Calculated properties

Compound  Symmetry  Theory  Heat of formation [eV atom⁻¹]
VPt  P4/mmm  TM  -0.56
CaAuCuGe2  I-4m2  SevenNet-0 (machine-learned potential)  -0.41
Sb4O4TeS  Cmmm  PBEsol  -0.85
NaLuRuH6  F-43m  PBEsol  -0.53